Calculated properties

Li6BiSb [P4/mmm] (superlattice with 1/1 periodicity) was studied in GGA-PBEsol, where its hole mass (harmonic mean over directions) equals 0.244 m_e, its shear modulus (Hill average) equals 25.13 GPa, its Young's modulus (Hill average) equals 59.84 GPa, its Poisson's ratio (Hill average) equals 0.191, its longitudinal speed of sound in a polycrystal equals 3.901 km/s and its transverse speed of sound in a polycrystal equals 2.412 km/s.

Within LDA, CaMg2Sb2 [P-3m1] (1 GPa) is found to have a hole mass (harmonic mean over directions) of 0.206 m_e.

Within PBEsol+D3(BJ), Li3Sb [Fm-3m] is found to have a hole mass (harmonic mean over directions) of 0.261 m_e.

griceite (lithium fluoride) (biaxially strained by +1% in the (111) plane) was studied in SCAN (remark: doubtful), where its hole mass (harmonic mean over directions) equals 2.324 m_e.

B2AsSb [R3m] (+1.5% uniaxial strain along [0001], other dimensions held) was studied in RPBE, where its hole mass (harmonic mean over directions) equals 0.219 m_e, its energy relative to the unstrained cell equals 2.903 meV/atom and its uniaxial stress, positive in tension equals 3.756 GPa.

Within GGA-PBEsol, CaAgTeF [P4/nmm] (remark: doubtful) is found to have a hole mass (harmonic mean over directions) of 0.414 m_e.

Experimentally, unstrained AlSb (F-43m) has a hole mass of 0.4 m_e. Within GLLB-SC, aluminum antimonide (AlSb) [F-43m] (uniaxial [111] strain of +2.25%) is found to have a hole mass (harmonic mean over directions) of 0.216 m_e.

Within revPBE, rock-salt CaS [Fm-3m] is found to have a hole mass (harmonic mean over directions) of 0.530 m_e.

Within PBE+D3(BJ), AlBP2 [P-4m2] is found to have a hole mass (harmonic mean over directions) of 0.320 m_e.

Within vdW-DF-C09, NaPCO [R3m] is found to have a hole mass (harmonic mean over directions) of 1.213 m_e.

hexagonal La2O2S [P-3m1] was studied in PBEsol+D3, where its hole mass (harmonic mean over directions) equals 1.566 m_e.

When unstrained ZnO (wurtzite, P63mc) is measured, the hole mass is 0.59 m_e (single value). wurtzite ZnO [P63mc] (-0.75% biaxial strain in the (0001) plane) was studied in GLLB-SC, where its hole mass (harmonic mean over directions) equals 0.678 m_e.

Sr2AsBr [R-3m] was studied in WC, where its hole mass (harmonic mean over directions) equals 0.531 m_e, its shear modulus (Hill average) equals 19.38 GPa, its Young's modulus (Hill average) equals 48.52 GPa, its elastic constant C11 equals 64.57 GPa and its elastic constant C12 equals 19.60 GPa.

cristobalite-type boron arsenate [I-4] (6 GPa) was studied in r²SCAN (remark: doubtful), where its hole mass (harmonic mean over directions) equals 2.505 m_e.

GaAl2P3 [I-4m2] (uniaxial [001] strain of +1.6%) was studied in r²SCAN+D3(BJ), where its hole mass (harmonic mean over directions) equals 0.327 m_e, its energy relative to the unstrained cell equals 1.545 meV/atom and its uniaxial stress, positive in tension equals 1.572 GPa.

Within GGA-PBEsol, MgO [Fm-3m] is found to have a hole mass (harmonic mean over directions) of 0.840 m_e.

AlBNP [P3m1] (-0.5% uniaxial strain along [11-20]) was studied in LDA, where its hole mass (harmonic mean over directions) equals 0.405 m_e, its energy relative to the unstrained cell equals 0.311 meV/atom and its uniaxial stress, positive in tension equals -1.791 GPa.

vacancy-ordered double perovskite cesium tin(IV) chloride (biaxially strained by -0.5% in the (001) plane) was studied in GGA-PBEsol (remark: doubtful), where its hole mass (harmonic mean over directions) equals 1.635 m_e.

B3SbAs2 [Imm2] was studied in GGA-PBEsol, where its hole mass (harmonic mean over directions) equals 0.226 m_e, its shear modulus (Hill average) equals 110.2 GPa, its Young's modulus (Hill average) equals 256.4 GPa, its highest zone-centre vibration of the computed cell equals 687.9 cm⁻¹, its energy of mixing from BAs and BSb in the F-43m structure equals 36.25 meV/atom and its Poisson's ratio (Hill average) equals 0.163.

Y2InCu3O6 [C2/m] was studied in PBEsol+U (remark: doubtful), where its hole mass (harmonic mean over directions) equals 1.996 m_e.

Within GGA-PBEsol, c-boron arsenide (12 GPa) is found to have a hole mass (harmonic mean over directions) of 0.232 m_e.

ordered AlAs0.25P0.75 [P-4m2] was studied in LDA, where its hole mass (harmonic mean over directions) equals 0.325 m_e.

Within GGA-PBEsol, KLi3Br4 [Pm-3m] is found to have a hole mass (harmonic mean over directions) of 0.920 m_e, a shear modulus (Hill average) of 13.10 GPa, a Young's modulus (Hill average) of 33.01 GPa, a highest zone-centre vibration of the computed cell of 236.6 cm⁻¹, a Poisson's ratio (Hill average) of 0.260 and a longitudinal speed of sound in a polycrystal of 3.574 km/s.

Within TASK, Al3P2Sb [I-4m2] (remark: doubtful) is found to have a hole mass (harmonic mean over directions) of 0.323 m_e.